Simulation summary

[r2SCAN+rVV10] otherwise H-covered Si(110), band of the bend of SiH bonded to three Si (mixed with the bend of SiH bonded to Ge and two Si; 4 modes per cell) at the reacting site after the step Cl* + H* → HCl(g) (at two bonded surface atoms (Si-Cl and Ge-H)), 1.3 nm² cell (remark: not checked against measurements; this method's intensities are noisy on Si and Ge, and weak ones by twofold or more; the product may have lower forms): IR intensity per cell from the dynamic dipole normal to the surface = 2.1 km/mol
[r2SCAN+rVV10] α-cristobalite SiO₂(101) slab bearing 4.9 NH₂ per square nanometer of surface, band of the antisymmetric N-H stretch of weakly hydrogen-bonded NH2 bonded to Si (one mode per cell) at the reacting site before the step N-H* + SiMe3(NMe2) → N-SiMe3* + HNMe2, cell area 1.6 nm² (remark: not checked against measurements; one of several forms of this termination): IR intensity per cell from the dynamic dipole normal to the surface = 6.2 km/mol